{"compound": "TiRh4Zn2Ga", "space_group": "P4/mmm", "system": "neutral Zn-on-Ga antisite, 32-atom cell", "method": "r²SCAN+SOC", "electronic DOS in a window of about ±0.4 eV centered on the Fermi energy [states/eV per atom]": 0.264}
{"compound": "(1 0 0)-oriented Al1 Ni1 Ti2 surface", "space_group": "I4/mmm", "system": "6.2 Å film", "method": "DFT-LDA", "remark": "doubtful: it includes the strain energy of another functional's geometry", "surface energy per unit area [J m-2]": 2.15}